We ran r²SCAN+rVV10 on TlCuHfSe3 in Cmcm and found that its theoretical density is 8.15 g/cc, its E_compound − E_competing phases is -14 meV per atom and its energy of cohesion is 4.54 eV per atom.
When tetragonal CsRh₂Si₂ in I4/mmm, tetragonal is calculated with r²SCAN, the theoretical density is 5.38 g/cc, the energy of cohesion is 4.75 eV per atom and the total DOS at the Fermi energy is 0.393 per eV per atom.
We ran r²SCAN on orthorhombic DyIrSi₂ in Cmcm, orthorhombic and found that its theoretical density is 9.59 g/cc, its E_compound − E_competing phases is 29 meV per atom and its total DOS at the Fermi energy is 0.40 per eV per atom.
When tetragonal BaMgIn₃ in I4̄m2, tetragonal is calculated with r²SCAN+rVV10, the theoretical density is 5.80 g/cc, the E_compound − E_competing phases is -14 meV per atom, the energy of cohesion is 2.90 eV per atom and the total DOS at the Fermi energy is 0.31 per eV per atom.
We ran r²SCAN+rVV10 on monoclinic Ba₃WO₃N₂ in Cc, monoclinic and found that its theoretical density is 6.79 g/cc, its E_compound − E_competing phases is -26 meV per atom and its energy of cohesion is 5.91 eV per atom.
We ran r²SCAN on tetragonal AuPb₂ in I4/mcm, tetragonal and found that its theoretical density is 12.92 g/cc, its E_compound − E_competing phases is -6 meV per atom, its energy of cohesion is 3.10 eV per atom and its total DOS at the Fermi energy is 0.34 per eV per atom.
Experiment gives Cu3SbS4 (I-42m) a density of 4.52 g/cm³ (famatinite). When famatinite Cu3SbS4 in I-42m is calculated with r²SCAN+rVV10, the theoretical density is 4.78 g/cc, the E_compound − E_competing phases is 17 meV per atom and the energy of cohesion is 3.75 eV per atom.
When rhombohedral KSr₃UO₆ in R3̄c, rhombohedral is calculated with r²SCAN, the theoretical density is 5.78 g/cc, the E_compound − E_competing phases is 54 meV per atom and the energy of cohesion is 5.67 eV per atom.
We ran r²SCAN on tetragonal niobium oxide phosphate in P4/nmm, tetragonal and found that its theoretical density is 3.98 g/cc and its energy of cohesion is 6.12 eV per atom.
In the lab, YbAl3 (Pm-3m) shows a density of 5.683 g/cm³ (X-ray density). We ran r²SCAN on cubic ytterbium trialuminide in Pm3̄m, cubic and found that its theoretical density is 5.70 g/cc, its E_compound − E_competing phases is -8 meV per atom, its energy of cohesion is 3.59 eV per atom and its total DOS at the Fermi energy is 0.46 per eV per atom.
When orthorhombic Ba₂ZrSeS₃ in Immm, orthorhombic is calculated with r²SCAN+rVV10, the theoretical density is 4.45 g/cc, the E_compound − E_competing phases is 77 meV per atom and the energy of cohesion is 5.35 eV per atom.
We ran r²SCAN+D4 on rhombohedral AgCuTeBr₆ in R3, rhombohedral and found that its theoretical density is 4.91 g/cc.